Calculated properties

r2SCAN gives an O atom (bonded to 1 In and 2 Ga; 3.74 Å from the defect) at an O vacancy holding one H (charge -1; as H on metal; the missing O was bonded to 1 In and 2 Ga; nearest metals In at 1.8 Å, Ga at 1.8 Å, Ga at 2.4 Å, Ga at 3.2 Å and Ga at 3.3 Å) in amorphous In-Ga-Zn-O (In:Ga:Zn = 1:4:1) (remark: not checked against measurements; a learned potential made the glass; metals trap two of the electrons, and in HSE06 such forms are almost never as stable as charge +1; without the cell's charged background, about 0.2 eV higher per unit of positive charge; with the core hole its sign may differ) an O 1s BE shift (initial state only) vs. mean O BE of the defect-free film of 0.19 eV and an initial-state oxygen 1s core-electron binding energy minus that of the same atom without the defect of 0.06 eV. r2SCAN predicts that an O atom (bonded to 1 In and 2 Zn; to 1 In, 1 Ga and 2 Zn without the defect; 3.53 Å from the defect) at an O vacancy holding one H (charge -1; as H on metal; the missing O was bonded to 2 In and 1 Ga; nearest metals In at 1.9 Å, Ga at 1.9 Å, In at 2.4 Å, Zn at 2.6 Å and Zn at 3.3 Å) in amorphous In-Ga-Zn-O (In:Ga:Zn = 2:1:3) (remark: not checked against measurements; a learned potential made the glass; it may ionize in a larger cell; metals trap two of the electrons, and in HSE06 such forms are almost never as stable as charge +1; without the cell's charged background, about 0.2 eV higher per unit of positive charge; with the core hole its sign may differ) has an O 1s BE shift (initial state only) vs. mean O BE of the defect-free film of -1.01 eV and an initial-state oxygen 1s core-electron binding energy minus that of the same atom without the defect of -0.33 eV. r2SCAN gives an O atom (bonded to 3 Ga; 3.32 Å from the defect) at interstitial H (charge -1; as H on metal; nearest metals Ga at 1.6 Å, In at 2.3 Å, Ga at 3.0 Å, In at 3.1 Å and Ga at 3.2 Å) in amorphous In-Ga-O with In:Ga = 1:5 (remark: not checked against measurements; a learned potential made the glass; usually not the lowest form at this charge; without the cell's charged background, about 0.2 eV higher per unit of positive charge; with the core hole its sign may differ) an O 1s BE shift (initial state only) vs. mean O BE of the defect-free film of 0.01 eV and an initial-state oxygen 1s core-electron binding energy minus that of the same atom without the defect of 0.01 eV. r2SCAN gives an O vacancy (charge 0) in amorphous In-Zn-O with In:Zn = 5:1 (remark: not checked against measurements; a learned potential made the glass; with the core hole its sign may differ; most sites may ionize in a larger cell; some sites aren't minima in HSE06; some sites include a lasting rearrangement of the glass) an initial-state O 1s ⟨EB(with defect) − EB(without defect)⟩ over the same O atoms within 4 Å of the defect (average of 21 sites) of 0.06 eV, an initial-state O 1s ⟨EB(with defect) − EB(without defect)⟩ over the same O atoms within 4 Å of the defect (minimum of 21 sites) of -0.18 eV, a maximum over 21 defect sites of the mean initial-state O 1s core-level binding-energy shift of O atoms within 4 Å of the defect, relative to the same atoms without the defect of 0.22 eV and a site-to-site 1σ variation in the initial-state O 1s CLS for 21 sites, each an average over O within 4 Å of the defect, relative to the same atoms without the defect of 0.09 eV. r2SCAN predicts that an O atom (bonded to 1 In and 3 Ga; to 1 In and 2 Ga without the defect; 3.08 Å from the defect) at interstitial H (charge -1; as a hydroxyl; nearest metals Ga at 2.4 Å, In at 2.5 Å, In at 2.6 Å, Ga at 3.1 Å and In at 3.2 Å) in amorphous In-Ga-O with In:Ga = 1:1 (remark: not checked against measurements; a learned potential made the glass; metals trap two of the electrons, and in HSE06 such forms are almost never as stable as charge +1; includes a lasting rearrangement of the glass; without the cell's charged background, about 0.2 eV higher per unit of positive charge; with the core hole its sign may differ) has an O 1s BE shift (initial state only) vs. mean O BE of the defect-free film of -0.20 eV and an initial-state oxygen 1s core-electron binding energy minus that of the same atom without the defect of -0.03 eV. r2SCAN predicts that an O atom (bonded to 4 Ga; 3.88 Å from the defect) at an O vacancy holding two H (charge 0; as two H on metals; the missing O was bonded to 3 Ga; nearest metals Ga at 1.8 Å, Ga at 2.1 Å, Ga at 2.2 Å, Ga at 3.1 Å and Zn at 3.4 Å) in amorphous Ga-Zn oxide (Ga:Zn = 5:1) (remark: not checked against measurements; a learned potential made the glass; with the core hole its sign may differ) has an O 1s BE shift (initial state only) vs. mean O BE of the defect-free film of 0.57 eV and an initial-state oxygen 1s core-electron binding energy minus that of the same atom without the defect of 0.14 eV. r2SCAN predicts that an O atom (bonded to 1 In and 2 Ga; 1.73 Å from the defect) at an O vacancy holding one H (charge +1; as H on metal; the missing O was bonded to 1 In and 2 Ga; nearest metals Ga at 1.7 Å, Ga at 2.1 Å, In at 2.5 Å, Ga at 3.0 Å and Zn at 3.6 Å) in amorphous In-Ga-Zn oxide (In:Ga:Zn = 3:2:1) (remark: not checked against measurements; a learned potential made the glass; without the cell's charged background, about 0.2 eV higher per unit of positive charge; with the core hole its sign may differ) has an O 1s BE shift (initial state only) vs. mean O BE of the defect-free film of 0.32 eV and an initial-state oxygen 1s core-electron binding energy minus that of the same atom without the defect of 0.15 eV. r2SCAN gives an O atom (bonded to 1 In and 2 Ga; 3.69 Å from the defect) at interstitial H (charge +1; as a hydroxyl; nearest metals Ga at 2.4 Å, Zn at 2.6 Å, In at 3.0 Å, Ga at 3.1 Å and Zn at 3.3 Å) in amorphous In-Ga-Zn-O (In:Ga:Zn = 1:3:2) (remark: not checked against measurements; a learned potential made the glass; without the cell's charged background, about 0.2 eV higher per unit of positive charge; with the core hole its sign may differ) an O 1s BE shift (initial state only) vs. mean O BE of the defect-free film of 0.22 eV and an initial-state oxygen 1s core-electron binding energy minus that of the same atom without the defect of 0.26 eV. r2SCAN gives an O atom (bonded to 4 In; 3.91 Å from the defect) at an O vacancy with one H 4.6 Å away (charge -1; as H on metal; the missing O was bonded to 3 In and 1 Zn; the metals nearest to the vacant site are In at 1.7 Å, In at 2.3 Å, In at 2.5 Å, In at 2.5 Å and Zn at 3.5 Å) in amorphous In-Zn-O with In:Zn = 1:1 (remark: not checked against measurements; a learned potential made the glass; it may ionize in a larger cell; metals trap two of the electrons, and in HSE06 such forms are almost never as stable as charge +1; without the cell's charged background, about 0.2 eV higher per unit of positive charge; with the core hole its sign may differ) an O 1s BE shift (initial state only) vs. mean O BE of the defect-free film of 0.24 eV and an initial-state oxygen 1s core-electron binding energy minus that of the same atom without the defect of -0.01 eV. r2SCAN predicts that an O atom (bonded to 4 Zn; 3.39 Å from the defect) at interstitial H (charge -1; as H on metal; nearest metals Zn at 1.7 Å, Zn at 1.7 Å, Zn at 2.2 Å, Zn at 2.8 Å and Zn at 3.4 Å) in amorphous Ga-Zn oxide (Ga:Zn = 1:5) (remark: not checked against measurements; a learned potential made the glass; usually not the lowest form at this charge; without the cell's charged background, about 0.2 eV higher per unit of positive charge; with the core hole its sign may differ) has an O 1s BE shift (initial state only) vs. mean O BE of the defect-free film of -0.53 eV and an initial-state oxygen 1s core-electron binding energy minus that of the same atom without the defect of -0.08 eV. r2SCAN predicts that an O atom (bonded to 2 In, 1 Ga and 1 Zn; 3.74 Å from the defect) at interstitial H (charge -1; as a hydroxyl; nearest metals Ga at 2.4 Å, In at 2.5 Å, Ga at 2.7 Å, Zn at 2.7 Å and In at 2.7 Å) in amorphous In-Ga-Zn-O (In:Ga:Zn = 2:1:1) (remark: not checked against measurements; a learned potential made the glass; metals trap two of the electrons, and in HSE06 such forms are almost never as stable as charge +1; includes a lasting rearrangement of the glass; without the cell's charged background, about 0.2 eV higher per unit of positive charge; with the core hole its sign may differ) has an O 1s BE shift (initial state only) vs. mean O BE of the defect-free film of 0.45 eV and an initial-state oxygen 1s core-electron binding energy minus that of the same atom without the defect of 0.00 eV. r2SCAN predicts that an O atom (bonded to 2 In and 1 Ga; 2.77 Å from the defect) at an O vacancy holding one H (charge -1; as H on metal; the missing O was bonded to 2 In and 1 Ga; nearest metals Ga at 1.6 Å, In at 2.4 Å, In at 2.5 Å, Ga at 3.2 Å and Ga at 3.4 Å) in amorphous In-Ga-O with In:Ga = 1:2 (remark: not checked against measurements; a learned potential made the glass; metals trap two of the electrons, and in HSE06 such forms are almost never as stable as charge +1; includes a lasting rearrangement of the glass; without the cell's charged background, about 0.2 eV higher per unit of positive charge; with the core hole its sign may differ) has an O 1s BE shift (initial state only) vs. mean O BE of the defect-free film of -0.08 eV and an initial-state oxygen 1s core-electron binding energy minus that of the same atom without the defect of 0.42 eV. r2SCAN predicts that an O atom (bonded to 4 Zn; 3.56 Å from the defect) at an O vacancy with one H 2.6 Å away (charge +1; as H on metal; the missing O was bonded to 1 In and 3 Zn; the metals nearest to the vacant site are Zn at 2.4 Å, Zn at 2.6 Å, Zn at 2.7 Å, In at 2.9 Å and Zn at 3.1 Å) in amorphous In-Zn-O with In:Zn = 1:5 (remark: not checked against measurements; a learned potential made the glass; includes a lasting rearrangement of the glass; without the cell's charged background, about 0.2 eV higher per unit of positive charge; with the core hole its sign may differ) has an O 1s BE shift (initial state only) vs. mean O BE of the defect-free film of 0.01 eV and an initial-state oxygen 1s core-electron binding energy minus that of the same atom without the defect of 0.14 eV. r2SCAN gives an O atom (bonded to 1 In and 2 Zn; 2.87 Å from the defect) at an O vacancy holding two H (charge 0; as two H on metals; the missing O was bonded to 3 In and 1 Zn; nearest metals In at 2.2 Å, Zn at 2.2 Å, In at 2.3 Å, In at 2.5 Å and Ga at 3.2 Å) in amorphous In-Ga-Zn-O (In:Ga:Zn = 4:1:1) (remark: not checked against measurements; a learned potential made the glass; with the core hole its sign may differ) an O 1s BE shift (initial state only) vs. mean O BE of the defect-free film of -0.86 eV and an initial-state oxygen 1s core-electron binding energy minus that of the same atom without the defect of -0.12 eV. r2SCAN gives an O atom (bonded to 3 In and 1 Zn; 3.87 Å from the defect) at an O vacancy with one H 2.7 Å away (charge -1; as H on metal; the missing O was bonded to 4 In; the metals nearest to the vacant site are In at 1.9 Å, In at 2.3 Å, In at 2.6 Å, In at 2.7 Å and In at 2.8 Å) in amorphous In-Ga-Zn-O (In:Ga:Zn = 3:1:1) (remark: not checked against measurements; a learned potential made the glass; it may ionize in a larger cell; metals trap two of the electrons, and in HSE06 such forms are almost never as stable as charge +1; without the cell's charged background, about 0.2 eV higher per unit of positive charge; with the core hole its sign may differ) an O 1s BE shift (initial state only) vs. mean O BE of the defect-free film of 0.21 eV and an initial-state oxygen 1s core-electron binding energy minus that of the same atom without the defect of 0.12 eV. r2SCAN predicts that interstitial H (charge -1; with two electrons trapped on metals) in amorphous-phase Ga2O3 (remark: not checked against measurements; a learned potential made the glass; without the cell's charged background, about 0.2 eV higher per unit of positive charge; with the core hole its sign may differ; some sites may ionize in a larger cell; most sites include a lasting rearrangement of the glass) has an initial-state O 1s binding energy shift (averaged over non-hydroxyl O within 4 Å of the defect, relative to the same atoms in the defect-free structure, mean of 34 sites) of -0.09 eV, a ΔBE(O 1s) (initial state, with defect minus without for the same atoms, mean over non-OH O at r ≤ 4 Å from the defect, min over 34 sites) of -0.32 eV and a maximum over 34 defect sites of the mean initial-state O 1s core-level binding-energy shift of non-hydroxyl O atoms within 4 Å of the defect, relative to the same atoms without the defect of 0.05 eV. r2SCAN gives an O atom (neighbours In at 2.04 Å (which has 5 O), In at 2.16 Å (5 O), In at 2.17 Å (5 O)) in amorphous In-Zn oxide (In:Zn = 2:1) (defect-free, quenched sample 7) (remark: not checked against measurements; a learned potential made the glass) an O 1s BE shift (initial state only) vs. mean O BE of the defect-free film of -0.05 eV. r2SCAN predicts that an O atom (bonded to 1 Ga and 2 Zn; 3.70 Å from the defect) at an O vacancy holding one H (charge -1; as H on metal; the missing O was bonded to 2 Ga and 1 Zn; nearest metals Ga at 1.4 Å, Ga at 2.0 Å, Zn at 2.0 Å, Ga at 3.3 Å and Ga at 3.5 Å) in amorphous Ga-Zn-O with Ga:Zn = 1:1 (remark: not checked against measurements; a learned potential made the glass; metals trap two of the electrons; includes a lasting rearrangement of the glass; without the cell's charged background, about 0.2 eV higher per unit of positive charge; with the core hole its sign may differ) has an O 1s BE shift (initial state only) vs. mean O BE of the defect-free film of -0.75 eV and an initial-state oxygen 1s core-electron binding energy minus that of the same atom without the defect of -0.05 eV. r2SCAN predicts that an O atom (bonded to 4 Zn; 2.95 Å from the defect) at interstitial H (charge +1; as a hydroxyl; nearest metals Zn at 2.4 Å, Zn at 2.5 Å, Zn at 2.7 Å, In at 2.8 Å and Zn at 3.0 Å) in amorphous In-Zn-O with In:Zn = 1:3 (remark: not checked against measurements; a learned potential made the glass; without the cell's charged background, about 0.2 eV higher per unit of positive charge; with the core hole its sign may differ) has an O 1s BE shift (initial state only) vs. mean O BE of the defect-free film of 0.70 eV and an initial-state oxygen 1s core-electron binding energy minus that of the same atom without the defect of 0.10 eV. r2SCAN gives an O atom (bonded to 1 In, 1 Ga and 2 Zn; 2.70 Å from the defect) at an O vacancy holding one H (charge -1; as H on metal; the missing O was bonded to 3 In and 1 Zn; nearest metals Zn at 2.1 Å, In at 2.3 Å, In at 2.5 Å, In at 2.5 Å and In at 2.8 Å) in InGaZnO4 (amorphous, low density, 5.53 g/cm³) (remark: not checked against measurements; a learned potential made the glass; it may ionize in a larger cell; metals trap two of the electrons, and in HSE06 such forms are almost never as stable as charge +1; without the cell's charged background, about 0.2 eV higher per unit of positive charge; with the core hole its sign may differ) an O 1s BE shift (initial state only) vs. mean O BE of the defect-free film of 0.35 eV and an initial-state oxygen 1s core-electron binding energy minus that of the same atom without the defect of -0.23 eV. r2SCAN gives an O atom (bonded to 1 In and 2 Zn; 3.55 Å from the defect) at an O vacancy (charge 0; the missing O was bonded to 2 In and 2 Zn; nearest metals In at 1.8 Å, In at 1.9 Å, Zn at 2.0 Å, Zn at 2.6 Å and Ga at 3.7 Å) in amorphous In-Ga-Zn-O (In:Ga:Zn = 5:1:6) (remark: not checked against measurements; a learned potential made the glass; with the core hole its sign may differ) an O 1s BE shift (initial state only) vs. mean O BE of the defect-free film of -0.53 eV and an initial-state oxygen 1s core-electron binding energy minus that of the same atom without the defect of -0.10 eV. r2SCAN predicts that an O atom (bonded to 1 In and 2 Ga; 3.38 Å from the defect) at interstitial H (charge +1; as a hydroxyl; nearest metals Ga at 2.4 Å, In at 2.5 Å, Ga at 2.5 Å, Ga at 2.8 Å and Ga at 3.0 Å) in amorphous In-Ga-Zn oxide (In:Ga:Zn = 2:3:1) (remark: not checked against measurements; a learned potential made the glass; includes a lasting rearrangement of the glass; without the cell's charged background, about 0.2 eV higher per unit of positive charge; with the core hole its sign may differ) has an O 1s BE shift (initial state only) vs. mean O BE of the defect-free film of 0.12 eV and an initial-state oxygen 1s core-electron binding energy minus that of the same atom without the defect of 0.06 eV. r2SCAN gives an O atom (bonded to 4 Zn; 2.85 Å from the defect) at an O vacancy holding one H (charge +1; as H on metal; the missing O was bonded to 3 In and 2 Zn; nearest metals Zn at 1.9 Å, In at 2.1 Å, In at 2.5 Å, In at 2.7 Å and Zn at 2.7 Å) in amorphous In-Zn-O with In:Zn = 1:2 (remark: not checked against measurements; a learned potential made the glass; without the cell's charged background, about 0.2 eV higher per unit of positive charge; with the core hole its sign may differ) an O 1s BE shift (initial state only) vs. mean O BE of the defect-free film of 0.10 eV and an initial-state oxygen 1s core-electron binding energy minus that of the same atom without the defect of -0.08 eV. r2SCAN gives an O atom (bonded to 1 In and 2 Ga; 2.90 Å from the defect) at an O vacancy (charge +2; the missing O was bonded to 1 In and 3 Ga; nearest metals In at 2.0 Å, Ga at 2.3 Å, Ga at 2.3 Å, Ga at 2.6 Å and Ga at 3.4 Å) in amorphous In-Ga-Zn-O (In:Ga:Zn = 1:2:1) (remark: not checked against measurements; a learned potential made the glass; includes a lasting rearrangement of the glass; without the cell's charged background, about 0.2 eV higher per unit of positive charge; with the core hole its sign may differ) an O 1s BE shift (initial state only) vs. mean O BE of the defect-free film of 0.11 eV and an initial-state oxygen 1s core-electron binding energy minus that of the same atom without the defect of 0.00 eV.